First-principles data

At the AM05 level, Sr3ZrSn2O9 in Cmmm shows a calculated energy band gap of 2.19 eV.
At the HSE06@PBE level, HfO6Pb2Zr in R3m, rhombohedral (uniaxial [0001] strain of +0.8%) shows a calculated energy band gap of 4.12 eV.
At the PBE level, HfO4Si in F-43m, cubic ((111) plane strained biaxially by -1%) (remark: doubtful) shows a hole conductivity effective mass (directional harmonic mean) of 2.012 m_0.
According to rev-vdW-DF2, CuO6Sn5 in P4mm, tetragonal ((001) plane strained biaxially by +1.2%) has a volume of 17.3 A^3/atom.
At the PBEsol level, MgO4Sn3 in P4mm, tetragonal shows an average electron effective mass of 0.46 m_0.
At the WC level, ClCuMgP in I-4m2, tetragonal (remark: doubtful: it includes the strain energy of another functional's geometry) shows a formation energy from the elements of -0.48 eV/atom.
According to PBEsol, WTeCrO9 in P3m1 (on the lattice of WTeMoO9) (remark: doubtful: the gap is so narrow that the bands may be crossed or inverted) has a calculated energy band gap of 0.04 eV.
At the PBEsol level, a 2D sheet of InS shows a mean NN distance of 2.522 angstrom, a thickness d from the bottommost to the topmost atom of 3.112 angstrom, a unit cell dimension a of 3.881 angstrom, a unit-cell parameter b of 10.94 angstrom and a mean S-site bond distance (CN = 3) of 2.538 angstrom.
At the LDA level, Bi2FeO6Sc in R3, rhombohedral ((0001) plane strained biaxially by +2%) (remark: not the ground state) shows a calculated energy band gap of 1.03 eV.
According to PBE, CsLaIrO4 in I4mm has a ρ of 8.213 g/cc, a mean NN distance of 2.187 angstrom, a unit cell dimension a of 4.046 angstrom, a cell length c of 13.04 angstrom and a mean Cs-site bond distance (CN = 9) of 2.902 angstrom.
According to PET-OMat-S (machine-learned potential), CrN2V in P63/mmc, hexagonal has a bulk elastic modulus of 307 GPa.
According to PBEsol, GaGeOSc in R-3m, rhombohedral has a density of states within about 0.2 eV of the Fermi energy of 0.140 states/eV per atom.